r2SCAN+rVV10 run on rhombohedral AlGeSe (R-3m, No. 166), absolute temperature 600 K finished: intragranular κ_lat along the a axis (grain size 100 nm) = 8.3 W/mK, intragrain lattice thermal conductivity along b for a grain size of 100 nm = 8.3 W/mK, c-axis lattice thermal conductivity of a single 100 nm grain = 0.60 W/mK
r2SCAN+SOC run on hexagonal ZnWN2 (P6_3mc, No. 186), negative charge carriers (e⁻) (remark: The undoped crystal's own electrons and holes change the coefficient by 10 μV/K or more up to 10²⁰ per cm³ at 300 K, up to 10²⁰ at 600 K and up to 10²⁰ at 900 K, and the second set's often at heavier doping and lower temperature too. Those values hang on the overlap, and on giving electrons and holes the same relaxation time. r2SCAN can close a real gap. HSE06 gives these bands a gap of 0.35 eV) finished: Seebeck coefficient at room temperature and a carrier concentration of 1e+18 cm⁻³ = -64 μV/K, Seebeck coefficient at room temperature and a carrier concentration of 1e+19 cm⁻³ = -80 μV/K, Seebeck coefficient at room temperature and a carrier concentration of 1e+20 cm⁻³ = -122 μV/K, Seebeck coefficient at room temperature and a carrier concentration of 1e+21 cm⁻³ = -47 μV/K
r2SCAN+SOC run on orthorhombic Na3AgO2 (Ibam, No. 72), negative charge carriers (e⁻) finished: Seebeck coefficient at 600 K and a carrier concentration of 1e+18 cm⁻³ = -536 μV/K, Seebeck coefficient at 600 K and a carrier concentration of 1e+19 cm⁻³ = -339 μV/K, Seebeck coefficient at 600 K and a carrier concentration of 1e+20 cm⁻³ = -156 μV/K, Seebeck coefficient at 600 K and a carrier concentration of 1e+21 cm⁻³ = -43 μV/K
r2SCAN+SOC run on hexagonal Sr4Zn3F14 (P-62m, No. 189), p-type carriers (remark: The holes are so heavy that they may hop rather than move in bands, which the calculation assumes) finished: Seebeck coefficient at room temperature and a carrier concentration of 1e+18 cm⁻³ = 818 μV/K, Seebeck coefficient at room temperature and a carrier concentration of 1e+19 cm⁻³ = 620 μV/K, Seebeck coefficient at room temperature and a carrier concentration of 1e+20 cm⁻³ = 422 μV/K, Seebeck coefficient at room temperature and a carrier concentration of 1e+21 cm⁻³ = 222 μV/K
r2SCAN+rVV10 and r2SCAN run on BaSb (P-6m2) finished: Fröhlich coupling constant α for electrons = 0.566, Eb (electron polaron) = 8.9 meV, electron polaron mass = 0.15 m_0, hole Fröhlich coupling constant = 0.875, h⁺ polaron binding energy = 14 meV, polaron-renormalised hole mass = 0.76 m_0
HSE06+SOC run on chalcopyrite Ga0.5Al0.5As, p-type carriers finished: (PF/τ)_max (300 K, abs(S) ≥ 100 μV/K) = 7.0 ×10¹⁰ W/(m K² s), (PF/τ)_max (600 K, abs(S) ≥ 100 μV/K) = 31 ×10¹⁰ W/(m K² s)
r2SCAN run on Zr4Rh7Ge6 (Im-3m) finished: intrinsic resistivity at 300 K = 96 μΩ cm
r2SCAN+U+rVV10 run on scacchite (MnCl2) (R-3m), at 300 K finished: phonon frequency below which 50% of the heat is carried for a grain size of 100 nm = 69 cm⁻¹, phonon frequency below which 90% of the heat is carried for a grain size of 100 nm = 157 cm⁻¹